r2SCAN+rVV10 run on H-saturated Si(001)-(2×1) surface, neutral Sn atom on Si's site, 2.36 nm² supercell finished: Hirshfeld charge of the Sn atom (in the sixth atomic layer) = 0.08 e, Hirshfeld charge of the Sn atom (in the ninth atomic layer) = 0.08 e